Simulation summary

When a neutral In vacancy (site 2 of 3) in PdIn6 (P4/mmm) (28-atom cell, Pd-rich) is calculated with r2SCAN+SOC (remark: doubtful), the defect formation energy is 0.16 eV.
When neutral Cu on the Pd site (Cu_Pd) in Sc4PdCu2Ga (R-3m, no. 166) (32-atom supercell, elemental reference states) is calculated with r2SCAN+D3(BJ), the defect formation energy is 1.37 eV.